DFT results

W3ZrS7Te in No. 156; GFN1-xTB (tight binding) (remark: doubtful: it relaxed to a cell whose proportions differ from the given one's by over 8%; without LO-TO splitting); highest Γ-point phonon frequency 425 cm⁻¹
OsFeP2 (osmium iron phosphide) in No. 11; PET-OMat-S (machine-learned potential); arithmetic mean of the Voigt and Reuss shear moduli 100.4 GPa; isotropic Young's modulus in the Voigt–Reuss–Hill (VRH) scheme 259.9 GPa; Poisson's ratio from the Hill-averaged bulk and shear moduli 0.295; polycrystalline longitudinal sound velocity 5.842 km s⁻¹; S-wave velocity of the polycrystalline material 3.152 km s⁻¹; Debye temperature from elastic wave velocities 449.5 K
ordered Mg0.125Hg0.5Zn0.375S in No. 156; HSE06; average volume per atom 23.3 Å³/atom
MgCu7S5Se3 in No. 156, +1% (0001) biaxial strain; GGA-PBEsol; near-Fermi-level density of states (DOS, window half-width ≈ 0.4 eV) 0.750 states/eV per atom; energy difference ΔE with respect to the unstrained lattice 0.987 meV per atom; mean biaxial stress (tension positive) 0.940 GPa
PdPtSe2O6 in P-1, -1% uniaxial strain along [001]; rev-vdW-DF2; average volume per atom 15.2 Å³/atom
Cr5Si (chromium silicide) in No. 164; GGA-PBEsol; enthalpy of formation -0.17 eV/atom
Co3Ge2Te2 in No. 166; rSCAN (remark: doubtful: it includes the strain energy of another functional's geometry); enthalpy of formation 0.29 eV/atom
C10H8ClN3 in No. 2; HSE06+D3(BJ) (remark: without LO-TO splitting); highest Γ-point phonon frequency 3316 cm⁻¹